Q: What does PBEsol+SOC give for Ga5Fe [I4/mcm]?
A: The density of states within about 0.4 eV of the Fermi level is 0.601 states/eV per atom, the largest spin moment on one atom is 0.626 μB and the largest orbital moment on one atom, in size is 0.057 μB.

Task: estimate the r2SCAN result for Ti2Hf3S4Se6 [Cm] (remark: doubtful: it includes the strain energy of another functional's geometry).
Answer: energy of formation -1.5 eV per atom